Simulation summary

When the (110) surface of NiCuAl2 (P4/mmm) (4.1 Å film) is calculated with PBE, the work function is 4.63 eV.

We ran PW91 on a (10-10)-oriented surface of CNTi2 (R-3m) (3.5-Å-thick slab) and found that its work function is 3.04 eV.

We ran PBEsol on the (010) surface of marcasite FeTe2 (Pnnm) (12.3 Å film) (remark: doubtful) and found that its work function is 4.76 eV.

We ran PBEsol on a (11-20)-oriented surface of cobalt nickel silicide (CoNiSi4) (R-3m) (7.6-Å-thick slab) and found that its work function is 5.02 eV.

When a (11-20)-oriented surface of C3GeSn4 (R3m) (5.7-Å-thick slab) is calculated with r2SCAN, the work function is 4.47 eV.

We ran RPBE on a (110)-oriented film of Na-Bi compound NaBi (t_film ≈ 12 Å, surface ∥ parent {100}_cubic, outermost Na → Ag) and found that its work function is 4.26 eV.

When the (100) surface of Hf3Ti2N5 (C2/m) (4.5 Å film) is calculated with PBE, the work function is 4.22 eV.

We ran PBE on a (11-20)-oriented surface of Co-Pd compound CoPd (R-3m) (6.7-Å-thick slab) and found that its work function is 4.51 eV.